DFT results

Cs₃Mo₄O₄(PO₄)₃ (space group P1)
functional: HSE
theoretical VBM–CBM gap: 1.4 eV

Tl₂Pu₂Br₇ (space group Cmmm)
functional: r2SCAN+U
average atomic basin volume of thallium from Bader analysis: 35.2 Å³
average atomic basin volume of plutonium from Bader analysis: 23.4 Å³
average atomic basin volume of bromine from Bader analysis: 38.2 Å³